GGA-PBEsol run on Mg/W co-substituted Pca2₁ Hf₀.₅Zr₀.₅O₂ (Mg on 6.25% of cation sites, W on 6.25% of cation sites), σ = 0, single SQS configuration, Hf₁₄Zr₁₄Mg₂W₂O₆₄ (remark: not checked against measurements) finished: Hill bulk modulus = 195 GPa, Hill shear modulus = 100 GPa
r²SCAN+rVV10 run on Sc/Mo co-substituted Pca2₁ ZrO₂ (Sc on 12.5% of cation sites, Mo on 6.25% of cation sites), σ = 0, single SQS configuration, Zr₂₆Sc₄Mo₂O₆₄ (remark: not checked against measurements; uncertain, as one strain is very soft) finished: Hill bulk modulus = 179 GPa, Hill shear modulus = 97 GPa
r²SCAN+rVV10 run on polar Pca2₁ Hf₀.₅Zr₀.₅O₂ with cation-site Y and anion-site H fractions of 6.25% and 3.12% respectively, σ = 0, single SQS configuration, Hf₁₅Zr₁₅Y₂O₆₂H₂ (remark: not checked against measurements) finished: Hill bulk modulus = 214 GPa, Hill shear modulus = 109 GPa
r²SCAN+rVV10 run on Mg/Mo co-substituted Pca2₁ HfO₂ (Mg on 3.12% of cation sites, Mo on 3.12% of cation sites), σ = 0, single SQS configuration, Hf₃₀MgMoO₆₄ (remark: not checked against measurements) finished: Hill bulk modulus = 213 GPa, Hill shear modulus = 115 GPa